First-principles data

clean α-Al₂O₃(0001) slab, C atom (bonded to H, 2 C and Co; one of 5 alike) of intact adsorbed CoCp(CO)2, at a coverage of 0.73/nm² by HSE06 ΔSCF on r²SCAN+rVV10 geometries (remark: not checked against measurements) -> core-level C 1s binding-energy shift (relative to C bonded to H, 2 C and Co in gaseous CoCp(CO)2) 0.01 eV
am-SiO₂ with a surface F concentration of 4.1 at./nm², C atom (bonded to N and 3 C; one of 2 alike) of intact adsorbed Mo(NtBu)2(NMe2)2, at a coverage of 0.69/nm² by HSE06 ΔSCF on r²SCAN+rVV10 geometries (remark: not checked against measurements; one small patch, and a learned potential made the glass; the surface is metastable, as it has a lower form) -> core-level C 1s binding-energy shift (relative to C bonded to N and 3 C in gaseous Mo(NtBu)2(NMe2)2) 0.80 eV
bare 4H-SiC(11-20), C atom (bonded to H, N and C, and to C of the surface; one of 2 alike) of intact adsorbed pyridine, coverage 0.93 per nm² by r²SCAN ΔSCF on r²SCAN+rVV10 geometries (remark: not checked against measurements) -> core-level C 1s binding-energy shift relative to C bonded to H, N and C in gaseous pyridine -0.35 eV, initial-state part of the C 1s shift (relative to C bonded to H, N and C in gaseous pyridine) 1.50 eV, final-state (screening) part of the C 1s shift (relative to C bonded to H, N and C in gaseous pyridine) -1.85 eV
Cl–Si(100)(2×1) with one Si–Cl bond per dimer atom, C atom (in C4H12O4Ti; bonded to 3 H and O; one of 4 alike) of reacted Ti(OMe)4 (turned into C4H12ClO4Ti (with Cl from the slab, on Si)), at a coverage of 0.85/nm² by PBEsol ΔSCF on r²SCAN+rVV10 geometries (remark: not checked against measurements; other products may be lower) -> core-level C 1s binding-energy shift (relative to C bonded to 3 H and O in gaseous Ti(OMe)4) -0.14 eV
SiO₂ (nitrided) on SiC (4H polytype, polar planes), C atom (bonded to 1 H at 1.11 Å and 3 Si at 1.84 to 1.88 Å; bonded to the added H; 1.1 Å into the 4H-SiC from the interface at the C face (000-1) of 4H-SiC) at interstitial H (charge -1; 2.1 Å into the 4H-SiC from the interface at the C face (000-1) of 4H-SiC) in a stack by r²SCAN ΔSCF on HSE06 geometries (remark: atoms' shifts narrowly missed their lab check; one small model of the interface) -> C 1s binding energy shift with respect to the same atom without the defect -2.79 eV
hydroxylated monoclinic HfO2(-111), with 2.3 terminal OH, 2.3 bridging OH and 2.3 H2O per nm², C atom (bonded to 3 H and N; one of 8 alike) of intact adsorbed Hf(NMe2)4, coverage 0.76 per nm² by HSE06 ΔSCF on r²SCAN+rVV10 geometries (remark: not checked against measurements; at best metastable, as a reacted form is lower; a bond of the surface opens) -> C 1s CLS referenced to C bonded to 3 H and N in free Hf(NMe2)4, average of 8 like atoms -0.85 eV
clean monoclinic ZrO₂(1̄11) surface, C atom (in C4H9S; bonded to 2 H and 2 C; 2.7 Å above the adsorbate-free surface's top heavy atom) of reacted BuSH (split into C4H9S (on Zr) and H (on O)), at a coverage of 0.75/nm² by PBEsol ΔSCF on r²SCAN+rVV10 geometries (remark: not checked against measurements; other products may be lower) -> core-level C 1s binding-energy shift (relative to C bonded to 2 H and 2 C in gaseous BuSH, 1.52 and 1.53 Å from its heavy neighbours) -1.02 eV
bare (100) face of TiN, C atom (in C4H10AlO; bonded to H, O and 2 C) of the adsorbed product of the step AlMe2(OiPr) → AlMe(OiPr)* + Me*, at a coverage of 0.86/nm² by r²SCAN ΔSCF on r²SCAN+rVV10 geometries (remark: not checked against measurements; the program warned about the relaxation's electronic state; the product may have lower forms; the hole is probably overscreened in this small cell) -> core-level C 1s binding-energy shift (relative to C bonded to H, O and 2 C in gaseous AlMe2(OiPr), after adding the adsorbate-free surface's work function) -1.59 eV, final-state (screening) part of the C 1s shift (relative to C bonded to H, O and 2 C in gaseous AlMe2(OiPr), after adding the adsorbate-free surface's work function) -1.87 eV
bare (0001)-oriented ruthenium surface, C atom (in C6H18N3Si; bonded to 3 H and N; C-N 1.45 Å) of reacted SiH(NMe2)3 (split into C6H18N3Si (on Ru) and H (on Ru)), at a coverage of 0.99/nm² by r²SCAN ΔSCF on r²SCAN+rVV10 geometries (remark: not checked against measurements; other products may be lower; the hole is probably overscreened in this small cell) -> EB(C 1s) + Φ(adsorbate-free surface) − EB(C 1s, C bonded to 3 H and N in gas-phase SiH(NMe2)3) -0.55 eV
bare (0001)-oriented β-Si₃N₄ surface, C atom (bonded to 3 H and N; C-N 1.49 Å; one of 2 alike) of intact adsorbed ZrCp(NMe2)3, at a coverage of 0.67/nm² by HSE06 ΔSCF on r²SCAN+rVV10 geometries (remark: not checked against measurements; the surface is metastable, as it has a lower form; partly dissociated, with a bond stretched by over 18%) -> C 1s binding energy shift with respect to C bound to 3 H and one N in gas-phase CpZr(NMe2)3 0.40 eV